Simulation summary

## TaTiNbMo3 [P2/c], 2 + 2 superlattice
PET-MAD-S 1.6 (machine-learned potential) results
volume: 16.6 Å³/atom